Calculated properties

InMe3 adsorbed on InP(100)-(2×2), ending in P dimers with one H each, coverage 0.72 per nm², intact by r2SCAN+rVV10 (remark: at best metastable, as a reacted form is lower in r2SCAN+rVV10) => length of the shortest adsorbate-to-surface In-P bond 2.74 angstrom, largest change in d(In–C) from the free to the adsorbed molecule 0.055 angstrom